DD-r2SCAN run on β-Ga2O3 in C2/m, Te on O's site, on the O site with 3 Ga neighbours at a mean 1.91 Å, net spin 0 μB at charge +6 and 1 μB at charge +5, in a metastable form at charge +6 (remark: it has rearranged away from the named sites; the same atoms are lower as another defect; one charge is never the lowest (negative U); an unsure charge correction; from an extrapolated curve; such barriers missed their lab check, and real ones can be far lower) finished: classical capture barrier from the configuration-coordinate curves (electron capture at charge +6) = 0.77 eV
GGA-PBEsol run on Pd in Fm-3m, solute In on the (111) surface, unreconstructed, with the A step (close-packed, with a square microfacet), on the vicinal (557) surface with terraces 13.4 Å wide, one In per 8.2 Å of step, with In as an adatom on the terrace, in an fcc hollow (remark: not checked against measurements; on a coarse k-mesh) finished: energy above its best site as an adatom on the terrace = 0.03 eV
r2SCAN with HSE06 band edges run on monoclinic hafnia in #14, hafnium-site copper, chemical potentials referenced to the elemental phases (remark: not checked against measurements) finished: formation energy with Fermi level in mid gap = 9.49 eV, most stable charge with Fermi level in mid gap = -2 e
RPBE//r2SCAN+rVV10 run on hydrogen-terminated silicon (110) with one Si-H bond per top-layer atom, etch step (*Si)(*SiH)2SiH + HCl(g) → (*Si)(*SiH)2SiCl + H2(g) (HCl replacing H), in-plane cell area of 1.25 nm² (remark: r2SCAN+rVV10 missed its lab check on barriers; includes a rearrangement after desorption) finished: overall barrier (largest rise from any state to a later one, desorption included) = 1.52 eV
HSE06 on r2SCAN geometries run on a-InGaZnO4 obtained at a quenching rate of 270 K ps⁻¹, Zn atom (bonded to 4 O; 2.83 Å from the defect) at interstitial H (charge +1; as a hydroxyl; nearest metals Zn at 2.3 Å, In at 2.5 Å, Zn at 2.8 Å, In at 2.9 Å and Zn at 3.1 Å) (remark: such values missed their lab check; a learned potential made the glass) finished: quadrupole coupling C_Q of ⁶⁷Zn = 26.8 MHz
r2SCAN+rVV10 run on alpha-cristobalite SiO2 (101) surface, single silanol coverage 4.9 /nm², reaction O-Hf(C5H5)(NMe2)2* + H2 → O-HfH(C5H5)(NMe2)* + HNMe2 (co-reactant's ligand exchange; following O-H* + HfCp(NMe2)3 → O-Hf(C5H5)(NMe2)2* + HNMe2; the grafted Hf is bonded to one O of the surface), surface supercell of 1.63 nm² finished: H-N distance at the transition state (a bond that the reaction forms) = 1.35 Å, Hf-H distance at the transition state (a bond that the reaction forms) = 2.06 Å, H-H distance at the transition state (a bond that the reaction breaks) = 1.01 Å, Hf-N distance at the transition state (a bond that the reaction breaks) = 2.17 Å, lower bound on the transition state's imaginary frequency = 1093 cm-1
HSE06 on r2SCAN+rVV10 geometries run on polar Pca2₁ phase of HfO2 with 3.12 cat.% Mg and compensating vacancies on 1.56% of O sites, fully relaxed Hf31MgO63 supercell, one special quasi-random structure (remark: not checked against measurements) finished: calculated band gap (counting any defect levels) = 5.37 eV
rev-vdW-DF2 run on Zn(C5H14N2)Cl2 (solid, SMILES for C5H14N2: CN(C)CCCN), molecular crystal, space group P21/c, Z = 8 in the primitive cell finished: density = 1.652 g/cm³, lattice constant along the unique axis = 11.689 Å
r2SCAN-D4//ωB97X-D3(BJ) run on gas-phase dissociation InMeF → InMe + F (remark: not checked against measurements) finished: bond dissociation energy at 0 K = 3.87 eV
HSE06 on r2SCAN geometries run on Al-doped Si (Fd-3m, 9.2×10²⁰ cm⁻³, 1.85 at.% substitutional Al), periodic neutral impurities, r2SCAN lattice of the undoped host, spin-orbit coupling neglected (remark: not checked against measurements) finished: shift on doping of the lowest level into which the valence band edge splits = -0.582 eV, spectral weight of the lowest level into which the valence band edge splits = 11 %, shift on doping of the second-lowest level into which the valence band edge splits = 0.208 eV, spectral weight of the second-lowest level into which the valence band edge splits = 88 %
LAK on r2SCAN geometries run on amorphous InGaO_x (In/Ga = 3/1), In atom (bonded to 6 O; 3.64 Å from the defect) at an O vacancy holding two H (charge +2; as one H on metal and a hydroxyl; the missing O was bonded to 1 In and 2 Ga; nearest metals In at 1.8 Å, Ga at 1.8 Å, Ga at 2.7 Å, Ga at 2.9 Å and Ga at 3.5 Å) (remark: such values missed their lab check, which had only other elements; a learned potential made the glass) finished: quadrupole coupling C_Q of ¹¹⁵In = 219 MHz
HSE06-D3//r2SCAN+rVV10 run on MeSH adsorbed on bare monoclinic WO3(001), molecularly adsorbed at 0.92 per nm² (remark: not checked against measurements) finished: adsorption energy (negative if bound) = -1.08 eV
r2SCAN+rVV10 run on bare Ir(111) following fluorine adsorption, 15.7 × 10¹⁴ cm⁻² F added, cell area 0.76 nm² (remark: from a provisional projection) finished: mean ICOHP of the intact back bonds to Ir before the modification (surface Ir bonded to 1 F of the added atoms) = -1.53 eV, mean ICOHP of the intact back bonds to Ir after the modification (surface Ir bonded to 1 F of the added atoms) = -1.46 eV
RPBE run on 2H-tungsten diselenide in #194, complex formed by selenium-site nitrogen and tungsten-site niobium, 2H polytype, at the measured lattice, charge 0, Cs symmetry, local vibrational mode: the 2nd highest of 3, mainly a stretch of Nb-N finished: harmonic wavenumber = 568 cm-1
ωB97M-V//ωB97X-D3(BJ) run on the gas-phase dissociation TaCl5(py)⁻ → TaCl4(py) + Cl⁻, py: pyridine (remark: not checked against measurements) finished: dissociation energy at 0 K = 2.39 eV
LDA run on tetragonal (P42/nmc) HfO2 with Nb on 12.5% of the cation sites and N on 6.25% of the anion sites, stress-free, one quasi-random Hf28Nb4O60N4 cell (remark: the same calculation in r2SCAN+rVV10 missed its lab check; the tetragonal cell is distorted, and is tetragonal only on average) finished: mean static permittivity (at fixed strain) = 54.6, lowest principal static permittivity (at fixed strain) = 19.6, middle principal static permittivity (at fixed strain) = 62.8, highest principal static permittivity (at fixed strain) = 81.5